DFT results

With PBEsol+D3(BJ), we obtain for P substituting for O (site 6 of 6) in ordered In0.5Ga1.5O3 (space group Cm, No. 8) (substituted fraction x = 1/18) a total spin magnetic moment of the cell of 1 Bohr magnetons and a highest spin magnetic moment among all atomic sites of 0.283 Bohr magnetons. Calculations on Ag substituting for Hg in HgSr (space group Pm-3m, No. 221) (substituted fraction x = 1/16) with PET-OMAD-S (machine-learned potential) yield a substitutional energy of 0.76 eV. With DFT-PBE, we obtain for Pb substituting for Ga in ordered In0.5Ga0.5N (space group R3m, No. 160) (substituted fraction x = 1/7) (remark: doubtful) a total spin magnetic moment of the cell of 0.110 Bohr magnetons and a highest spin magnetic moment among all atomic sites of 0.016 Bohr magnetons. Calculations on YSi2TaO8 (space group I-4m2, No. 119) with DFT-PBE yield a volume of 11.3 A^3/atom. With DFT-PBE, we obtain for C substituting for N (next to 3 In and 1 Sc) in ordered Sc0.5In0.5N (space group P3m1, No. 156) ((0001)-oriented, in-plane biaxial strain of +3.6%, 1 of 18 sites doped) a total spin magnetic moment of the cell of 1 Bohr magnetons and a highest spin magnetic moment among all atomic sites of 0.423 Bohr magnetons. Calculations on Pb substituting for Ga in Ga2S2Te (space group I41md, No. 109) (substituted fraction x = 1/12) with DFT (r2SCAN) yield a unit-cell edge length a of 7.206 Å, a unit-cell edge length c of 10.38 Å, a ⟨d⟩ from the doped site to its 4 NNs of 2.799 Å and a volume change per atom of 3.340 %. With WC, we obtain for PbSnSi3Ge5 (space group Cm, No. 8) a density of electronic states g(E) within roughly 0.4 eV on either side of the Fermi level of 0.093 states/eV per atom. With DFT (r2SCAN), we obtain for a freestanding sheet of ZnCuAsBr (space group R3m, No. 160) (4-layer slab) a density of electronic states g(E) within roughly 0.2 eV on either side of the Fermi level of 0.238 states/eV per atom.